Simulation summary

DFT-r2SCAN gives Ni substituting for Mo in scheelite-type BaMoO4 (I41/a) (1 in 4) a substitution energy E_sub of 10.3 eV.
r²SCAN+D3(BJ) gives Ga incorporated on the Hg sublattice in Hg2CdS3 (C2, No. 5) (on 1 of 8 sublattice sites) a substitution energy E_sub of 0.2 eV.
SevenNet-l3i5 (machine-learned potential) gives N incorporated on the O sublattice (site 3 of 4) in Ga4BaO7 (C2/c, No. 15) (on 1 of 14 sublattice sites) a substitution energy E_sub of 4.8 eV.
r²SCAN+D3(BJ)-ATM gives Hf incorporated on the Sc sublattice (next to 6 Cl) in Sc7BCl12 (R-3, No. 148) (on 1 of 14 sublattice sites) a substitution energy E_sub of 2.1 eV.
r²SCAN+rVV10 predicts that P substituting for S (site 3 of 3) in Hf2PtS6 (P-3m1) (1 in 24) has a substitution energy E_sub of 3.0 eV.
N12 gives Y incorporated on the Ba sublattice in MgCa2Ba (C2/m, No. 12) (on 1 of 8 sublattice sites) (remark: doubtful: it includes the strain energy of another functional's geometry) a substitution energy E_sub of 0.3 eV.
PET-OMat-S (machine-learned potential) gives Zr incorporated on the Ta sublattice (site 2 of 3) in Mo4Ta3Ti (P4/mmm, No. 123) (on 1 of 12 sublattice sites) a substitution energy E_sub of 0.6 eV.
optB88-vdW predicts that As incorporated on the Te sublattice (site 5 of 5) in ordered Hf0.2Ti0.8Te2 (P-3m1, No. 164) (on 1 of 30 sublattice sites) (remark: doubtful: it includes the strain energy of another functional's geometry) has a substitution energy E_sub of 0.7 eV.
MS-B86bl gives Al incorporated on the Mg sublattice in Ga2TiMg (P4/mmm, No. 123) (on 1 of 8 sublattice sites) (remark: doubtful: it includes the strain energy of another functional's geometry) a substitution energy E_sub of -0.2 eV.
DFT-r2SCAN gives Ge incorporated on the Sb sublattice in In3P2Sb (P2_1, No. 4) (on 1 of 4 sublattice sites) (remark: doubtful) a substitution energy E_sub of 0.7 eV.
r²SCAN+D3(BJ)-ATM+SOC predicts that Ge incorporated on the Al sublattice (4-fold site) in Al3ZnAg4La2 (C222, No. 21) (on 1 of 9 sublattice sites) (remark: doubtful: it includes the strain energy of another functional's geometry) has a substitution energy E_sub of -0.3 eV.
BEEF-vdW predicts that Si incorporated on the Sb sublattice (next to 4 Ga) in AlGa5As4Sb2 (P3m1, No. 156) (on 1 of 8 sublattice sites) (remark: doubtful: it includes the strain energy of another functional's geometry) has a substitution energy E_sub of 0.4 eV.
DFT (LDA) predicts that S incorporated on the N sublattice (site 4 of 6) in Al3Ga2ScN6 (P3m1, No. 156) (on 1 of 18 sublattice sites) (remark: doubtful: it includes the strain energy of another functional's geometry) has a substitution energy E_sub of 3.1 eV.
optB88-vdW gives As substituting for Ge in W2GeSi3 (P21/m) (1 in 4) (remark: doubtful: it includes the strain energy of another functional's geometry) a substitution energy E_sub of 0.6 eV.
r²SCAN+rVV10 predicts that Bi substituting for Pb (site 2 of 2) in Pb2TiSnO6 (R3) (1 in 8) (remark: doubtful: it includes the strain energy of another functional's geometry) has a substitution energy E_sub of 1.8 eV.
DFT-r2SCAN gives S incorporated on the N sublattice (next to 6 Ti) in Ti2HfN3 (P4/nmm, No. 129) (on 1 of 24 sublattice sites) (remark: doubtful) a substitution energy E_sub of 2.2 eV.